Simulation summary

compound & symmetry & system & functional & result \\
\hline
HfN & Fm$\bar{3}$m, cubic & free-standing wire, 0.43 nm across and running along [110],, 4 atoms per repeat, as Hf2N2 & r2SCAN & share of the bulk's bonds lost in the ideal cut (bonds of up to 2.7 Å) 50 %; share of undercoordinated atoms in the ideal cut 100 % \\
PtSi & Pnma, orthorhombic & free-standing wire, 0.95 nm across and running along [001],, 28 atoms per repeat, as Pt14Si14 & r2SCAN & share of the bulk's bonds lost in the ideal cut (bonds of up to 2.9 Å) 28 %; share of undercoordinated atoms in the ideal cut 75 % \\